{"formula": "model SiOCH: methylated a-SiO2, 2.8 Si-CH3 nm⁻², 1.4 OH nm⁻²", "case": "bis(ethylcyclopentadienyl)ruthenium adsorbed on a full inhibitor layer of tris(dimethylamino)(methyl)silane (bound by SiMe(NMe2)3 + H* → SiC5H15N2* + C2H7N; 0.7 per nm²), cell footprint 1.45 nm²", "xc": "rev-vdW-DF2//r2SCAN+rVV10", "remark": "not checked against measurements; one patch of a glass that a learned potential made; the slab may have a lower form", "ΔE_ads for the molecularly adsorbed state (negative = stable) [eV]": -0.64}